MnBr3 in R-3, spins ferromagnetic / LDA / volume per atom: 24.5 Å^3/atom
NaLi2Rh3Se6 in R-3 / r2SCAN / volume per atom: 19.0 Å^3/atom
Ge4SSeTe2 in C2/m / PBEsol / volume per atom: 22.9 Å^3/atom
W6PtRh in P4/mmm, at 1.5 GPa / r2SCAN / volume per atom: 15.5 Å^3/atom